| compound | space group | system | theory | remark | result |
|---|---|---|---|---|---|
| Ti₅In | No. 189 | neutral antisite In on the Ti sublattice (next to 2 In and 10 Ti), 36-atom cell | r2SCAN+SOC | - | density of states within about 0.4 eV of the Fermi level 1.011 states/eV per atom |
| Ti₆InSb₂ | No. 189 | - | TM | - | density of states within about 0.4 eV of the Fermi level 0.785 states/eV per atom |
| Zr2Pd9Ga | P4/mmm | Ti substituting for Zr, 1 in 4 | optB88-vdW | - | density of states within about 0.4 eV of the Fermi level 0.373 states/eV per atom |
| Ra2YMoO6 | Fm-3m | neutral H interstitial, 30-atom cell | r2SCAN meta-GGA | - | density of states within about 0.4 eV of the Fermi level 0.347 states/eV per atom |
| SnGe6Si | Cm | Sb substituting for Ge (site 4 of 12), 1 in 36 | GFN1-xTB (tight binding) | - | density of states within about 0.4 eV of the Fermi level 0.157 states/eV per atom |
| MgPtTe | F-43m | I substituting for Te, 1 in 8 | v2-sregTM | - | density of states within about 0.4 eV of the Fermi level 0.212 states/eV per atom |
| PtTa2S6 | C2/m | - | AM05 | - | density of states within about 0.4 eV of the Fermi level 0.143 states/eV per atom |
| Ba₂Pt₆SnGe | No. 12 | neutral vacancy on the Pt sublattice (site 1 of 2), 30-atom cell | DFT (PBEsol) | - | density of states within about 0.4 eV of the Fermi level 0.384 states/eV per atom |
| Sr₂AuZn₃ | No. 69 | - | r2SCAN meta-GGA | - | density of states within about 0.4 eV of the Fermi level 0.591 states/eV per atom |
| YScPt₂ | No. 11 | Pd substituting for Pt (10-fold site), 1 in 16 | HSE06 hybrid DFT | - | density of states within about 0.4 eV of the Fermi level 0.434 states/eV per atom |
| Pt₂Pd₅Al | No. 55 | neutral N at an interstitial site, 32-atom cell | HSE06 hybrid DFT | - | density of states within about 0.4 eV of the Fermi level 0.598 states/eV per atom |
| NbZn₂Ga | No. 123 | Ge substituting for Ga, 1 in 8 | r2SCAN+SOC | - | density of states within about 0.4 eV of the Fermi level 0.215 states/eV per atom |
| Cr5Te4Se4 | C2/m | I substituting for Te, 1 in 8 | r2SCAN meta-GGA | - | density of states within about 0.4 eV of the Fermi level 0.257 states/eV per atom; spin polarisation near the Fermi level 70.86 %; net spin moment of the cell 29.26 μB; largest spin moment on one atom 3.263 μB |
| YPd₂Si | No. 62 | - | DFT (PBEsol) | - | density of states within about 0.4 eV of the Fermi level 0.413 states/eV per atom |
| PtNb₂S₆ | - | neutral vacancy on the S sublattice (site 1 of 3) in a sheet, 27-atom cell | WC | - | density of states within about 0.4 eV of the Fermi level 0.290 states/eV per atom |
| CrSnO₄ | No. 119 | neutral vacancy on the Sn sublattice, 30-atom cell | DFT (PBEsol) | - | density of states within about 0.4 eV of the Fermi level 0.258 states/eV per atom; spin polarisation near the Fermi level 76.11 %; net spin moment of the cell 6 μB; largest spin moment on one atom 2.055 μB |
| Sn₃Si₅C₃Ge₅ | No. 6 | - | r2SCAN+SOC | - | density of states within about 0.4 eV of the Fermi level 0.073 states/eV per atom |
| TaPt | No. 51 | - | r2SCAN meta-GGA | - | density of states within about 0.4 eV of the Fermi level 0.726 states/eV per atom |
| Sc₄GeTe₄ | No. 12 | - | DFT-LDA | - | density of states within about 0.4 eV of the Fermi level 0.188 states/eV per atom |
| Y₂BiO₂ | No. 139 | Hf substituting for Bi, 1 in 5 | vdW-DF | - | density of states within about 0.4 eV of the Fermi level 0.226 states/eV per atom |
| Zr₄Ta₂C₅ | No. 12 | N substituting for C (site 2 of 3), 1 in 15 | HSE06 hybrid DFT | - | density of states within about 0.4 eV of the Fermi level 0.237 states/eV per atom |
| Ba₃Sr₂Al₅Sn | No. 187 | neutral vacancy on the Sr sublattice, 33-atom cell | DFT (PBEsol) | - | density of states within about 0.4 eV of the Fermi level 0.522 states/eV per atom |
| delta-Pd₂Al₃ | - | Ag substituting for Pd, 1 in 18 | SOGGA | - | density of states within about 0.4 eV of the Fermi level 0.234 states/eV per atom |
| SrCa₂Ga₂ | No. 127 | - | HSE06 hybrid DFT | doubtful | density of states within about 0.4 eV of the Fermi level 0.525 states/eV per atom |
| MgAg₅Bi₂Se₈ | No. 111 | middle pair | DFT (PBEsol) | - | density of states within about 0.4 eV of the Fermi level 0.534 states/eV per atom; interaction energy of the pair (negative for attraction) 0.026 eV |
| Mo2Zn9Al3 | P-3m1 | - | r2SCAN meta-GGA | - | density of states within about 0.4 eV of the Fermi level 0.261 states/eV per atom |
| GaAl2N2As | P1 | Cd substituting for Ga (site 1 of 2), 1 in 8 | DFT-LDA | - | density of states within about 0.4 eV of the Fermi level 0.066 states/eV per atom |
| Mg2ZrPt9 | P4/mmm | - | WC | - | density of states within about 0.4 eV of the Fermi level 0.694 states/eV per atom |
| Fe₅Co | No. 2 | - | TM | - | density of states within about 0.4 eV of the Fermi level 0.710 states/eV per atom; spin polarisation near the Fermi level -0.01 %; largest spin moment on one atom 2.573 μB |
| HfTiRh₆ | No. 123 | neutral vacancy on the Hf sublattice, 32-atom cell | r2SCAN+rVV10+SOC | - | density of states within about 0.4 eV of the Fermi level 0.911 states/eV per atom |
| Mo₂Al₂B₇C | No. 42 | far pair | HISS | - | density of states within about 0.4 eV of the Fermi level 0.170 states/eV per atom |
| PtAgF₆ | No. 148 | neutral antisite Pt on the Ag sublattice, 32-atom cell | r2SCAN meta-GGA | - | density of states within about 0.4 eV of the Fermi level 0.631 states/eV per atom |